monoclinic Ba$_{3}$Ca$_{2}$Si$_{2}$N$_{6}$ (space group C2/c, no. 15), Ca monovacancy (VCa) by r2SCAN with HSE06 band edges => (-2/-1) thermodynamic transition level above the valence band edge 0.93 eV, (-2/-1) thermodynamic transition level below the conduction band edge 1.70 eV
sapphire (alumina), C–C complex (CO–CO) by PBE0 (remark: C_O–C_O(+4) may not be converged; the host may rearrange around C_O–C_O(+4); a level of C_O–C_O may be missing) => binding energy E$_{b}$ (C$_{\mathrm{O}}$ (q = +2) + C$_{\mathrm{O}}$ (q = +2) -> (C$_{\mathrm{O}}$–C$_{\mathrm{O}}$) (q = +4), energy released on pairing) 3.21 eV
NaCl-type cerium nitride(110) slab, outermost layer CeN, subsurface CeN by DFT (r2SCAN) => workfunction 2.39 eV
Ni5P2 (space group P63cm), (0001) surface, ending in 3 Ni over P by DFT (r2SCAN) => workfunction 4.38 eV
orthorhombic Ca$_{3}$SiO(121) slab (space group Imma, no. 74), outermost layer 2 Ca, subsurface Ca by DFT (r2SCAN) (remark: The ionisation energy lies outside the usual range, so it may be wrong) => γ$_{surf}$ 0.88 J m-2
monoclinic Sr$_{13}$Al$_{6}$Si$_{8}$O(100) slab (space group C2/m, no. 12), outermost layer 2 Sr, subsurface Sr by DFT (r2SCAN) => Sr surface-atom displacement along the outward normal, referenced to the slab center -0.04 Å
PtIn2 (space group Fm-3m), (111) surface, ending in In over Pt by DFT (r2SCAN) => In surface-atom displacement along the outward normal, referenced to the slab center -0.04 Å
monoclinic ordered Hf$_{0.5}$Zr$_{0.5}$O$_{2}$ (space group Pc, no. 7), Sr–Y complex (SrHf–YZr), an ordered alloy by PBE0 => binding energy E$_{b}$ (Sr$_{\mathrm{Hf}}$ (q = 0) + Y$_{\mathrm{Zr}}$ (q = -1) -> (Sr$_{\mathrm{Hf}}$–Y$_{\mathrm{Zr}}$) (q = -1), energy released on pairing) 0.10 eV, binding energy E$_{b}$ (Sr$_{\mathrm{Hf}}$ (q = -2) + Y$_{\mathrm{Zr}}$ (q = -1) -> (Sr$_{\mathrm{Hf}}$–Y$_{\mathrm{Zr}}$) (q = -3), energy released on pairing) -0.25 eV